Calculated properties

Crystal  Space group  Case  Functional  Specific surface energy [J/m²]
Ca2RhAl  R3m  (11-20) surface, 6.3 Å film  GGA-PBEsol  0.93
Sr2MgSb2  Cmc21  (100)-oriented surface, film 7.1 angstroms in thickness  r²SCAN  0.83
NbRh3  Pm-3m  (111) surface, 4.4 Å film  r2SCAN+SOC  2.39
hexagonal RhB  -  (10-10)-oriented surface, film 11.6 angstroms in thickness  r²SCAN  2.54